Calculated properties

HZO in #7, S incorporated on the O sublattice (SO), on the O site with 2 Hf + 2 Zr neighbours at a mean 2.19 Å, net spin 1 μB at charge +5 and 0 μB at charge +4, in a metastable form at charge +4
functional: HISS + one-dimensional multiphonon theory with HSE06 coupling
remark: it has rearranged away from the named sites; one charge is never the lowest (negative U); an unsure charge correction; one vibration describes it poorly; a lower structure may be missing; the host also self-traps holes; the repulsion is overstated; such values missed their lab check badly, and real capture can be far faster
hole capture cross-section σp at 300 K via direct multiphonon emission, defect charge q = +4 before capture: 1.5e-20 cm²

wurtzite gallium nitride, Be incorporated on the Ga sublattice paired with F incorporated on the N sublattice (BeGa–FN), net spin 1 μB at charge 0 and 0 μB at charge -1
functional: HISS + one-dimensional multiphonon theory with HSE06 coupling
remark: one charge is never the lowest (negative U); from an extrapolated curve; other routes probably dominate; such values missed their lab check badly, and real capture can be far faster
hole capture cross-section σp at 300 K via direct multiphonon emission, defect charge q = -1 before capture: 5e-23 cm²